First-principles data

* Ge2BiGaTe5 (#160), on the lattice of Ge2BiSbTe5: LDA calculated band gap E_g 0.0 eV